We ran SevenNet-l3i5 (machine-learned potential) on InRuIrSn (Imm2, No. 44) and found that its largest normal-mode wavenumber at the simulation cell's Brillouin-zone center is 175.4 cm-1.

We ran r2SCAN+D3(BJ) on Ag2TeI6 (R-3) (remark: without LO-TO splitting) and found that its highest Γ-point phonon frequency is 152 cm-1.

We ran r2SCAN+SOC on ZnLaPt2Al2 (P-3m1) and found that its enthalpy of formation is -0.97 eV atom⁻¹.

We ran MACE-MPA-0 (machine-learned potential) on LaCu2Sn3 (P6/mmm) and found that its volume per atom is 23.1 A^3/atom.